Q: What does rev-vdW-DF2 give for CH$_3$N(CH$_2$)CH$_3$ adsorbate on Al-terminated γ-TiAl (110)?
A: The shortest interfacial C–Al bond, adsorbate C to surface Al is 2.06 angstrom, the shortest interfacial N–Al bond, adsorbate N to surface Al is 2.08 angstrom and the longest C–N bond in the adsorbed species is 1.51 angstrom.

Q: What does rev-vdW-DF2 give for CH$_3$C(CH$_2$)CH$_2$ adspecies on the Al termination of Al$_3$Ta(110)?
A: The shortest interfacial C–Al bond, adsorbate C to surface Al is 2.17 angstrom and the maximum C–C bond distance in the adsorbate is 1.50 angstrom.

Q: What does rev-vdW-DF2 give for adsorbed CH$_3$CHNCH$_3$ on Al/Sc-terminated Al$_3$Sc(111)?
A: The shortest interfacial C–Al bond, adsorbate C to surface Al is 2.17 angstrom, the shortest interfacial C–Sc bond, adsorbate C to surface Sc is 2.43 angstrom, the shortest interfacial N–Al bond, adsorbate N to surface Al is 1.95 angstrom, the shortest interfacial N–Sc bond, adsorbate N to surface Sc is 2.20 angstrom, the length of the C–C bond in the adsorbed state is 1.53 angstrom and the carbon–nitrogen bond length in the adsorbate is 1.47 angstrom.

Task: estimate the rev-vdW-DF2 result for CH$_3$CCHCCH$_3$ adspecies on the Al termination of RuAl(100).
Answer: shortest interfacial C–Al bond, adsorbate C to surface Al 2.12 angstrom and maximum C–C bond distance in the adsorbate 1.53 angstrom

Task: estimate the rev-vdW-DF2 result for adsorbed CH$_3$ on Al/Ni-terminated NiAl(110).
Answer: shortest interfacial C–Al bond, adsorbate C to surface Al 2.17 angstrom, shortest interfacial C–Ni bond, adsorbate C to surface Ni 2.27 angstrom and carbon–hydrogen bond length in the adsorbate 1.11 angstrom

Task: estimate the rev-vdW-DF2 result for chd adsorbed on Al-terminated Al3Ti(110) (chd: 1,3-cyclohexadiene).
Answer: shortest interfacial C–Al bond, adsorbate C to surface Al 2.18 angstrom and maximum C–C bond distance in the adsorbate 1.55 angstrom

Q: What does rev-vdW-DF2 give for CH$_3$CCHC(CH$_3$)O* on Al-terminated θ-CuAl$_2$(001)?
A: The shortest interfacial C–Al bond, adsorbate C to surface Al is 2.03 angstrom, the shortest interfacial O–Al bond, adsorbate O to surface Al is 1.83 angstrom, the maximum C–C bond distance in the adsorbate is 1.54 angstrom and the carbon–oxygen bond length in the adsorbate is 1.31 angstrom.